Computed values

[PBEsol ΔSCF on r²SCAN geometries] zinc-blende gallium(III) arsenide (F-43m), pair made of a boron substitutional on gallium and a magnesium substitutional on gallium, charge -1, atom: B with 4 As at 2.13 to 2.18 Å, part of the defect (remark: such values missed their lab check, which had only other elements; one k-point can split like atoms by about 0.3 eV): B 1s core-level shift with respect to B_Ga in the 0 charge state = -0.28 eV
[PBEsol on r²SCAN geometries] TaB2 (P6/mmm), V migration by the vacancy mechanism, on Ta's site, paired with a vacancy of Ta: μ(V) in the lowest-energy state = 0 Bohr magnetons
[B3LYP-D4/C-PCM] first intermediate of the wet-etch step in which aqueous HF2⁻ breaks the Si-Si bond of SiH(SiH3)2-SiH3 (cluster model of silicon), 6 further explicit waters, etchant at 1 mol/L, associative path; at this point: adduct: distance between the central Si and the leaving Si = 2.491 Å, new Si–F bond length = 1.874 Å, entering group–reaction centre–leaving group bond angle = 175 deg
[r²SCAN+rVV10] a (001) superlattice of perovskite BaTiO3 and BaZrO3, 1 and 1 cation planes in turn, stress-free, space group Amm2, pseudocubic axes a ≤ b (remark: this method missed its lab check; the cell is polar, so this may be a frozen ferroelectric's response): frequency of the soft mode polarized along a = 133 cm⁻¹, b-axis soft-mode frequency = 133 cm⁻¹, soft-mode frequency ω_s in the c direction = 139 cm⁻¹, proportion of the ionic dielectric response along a arising from the soft phonon = 0.15, soft-mode dielectric strength normalised to the sum over all polar phonons (E ∥ b) = 0.15, fraction of the c-axis ionic permittivity due to the soft mode = 0.35
[DFT (PBEsol)] P21/c-phase ZrO2 with 6.25% of the cation sites taken by Ta and 3.12% of the anion sites taken by N, fully relaxed, single Zr30Ta2O62N2 SQS (remark: not checked against measurements): theoretical band-gap energy (counting any defect levels) = 3.26 eV
[r²SCAN on HSE06 geometries] alpha-quartz SiO2 (P3221), Hf on Si's site next to Zr on Si's site, charge -1, spin 1/2, about C1 symmetry, nucleus: O with 1 Si at 1.59 Å and 1 Hf at 1.95 Å, 4.65 Å from the atom with the most spin (remark: a lower, rearranged state exists; in a test radical the isotropic part was over 25% off the all-electron value): isotropic ¹⁷O HFCC = -22.9 MHz, ¹⁷O dipolar hyperfine coupling T (A∥ = a_iso + 2T) = -3.07 MHz
[LAK on r²SCAN geometries] a-InGaZnO (In:Ga:Zn = 2:1:3), O atom (bonded to 2 Ga and 1 Zn at 1.84 to 2.00 Å), melt-quench model no. 6, without defects (remark: such values missed their lab check; a learned potential made the glass): ¹⁷O quadrupolar coupling constant C_Q = 3.80 MHz
[HISS] alpha-Al2O3 (R-3c), Ni on Al's site, net spin 2 μB at charge -1 and 1 μB at charge -2: generalized coordinate change ΔQ, charge states -1/-2 = 2.51 amu^½ Å, largest atomic displacement between the -1 and -2 charge states = 0.27 Å